Computed values

Compound; Space group; System; Method; Electron affinity [eV]
(11-20) BaCaLi2P2 surface; P-3m1, #164; 6.6 Å thick film; r2SCAN+SOC; 2.26
(100) BiCaLi surface; Pnma, #62; 7.7 Å thick film; r²SCAN; 2.83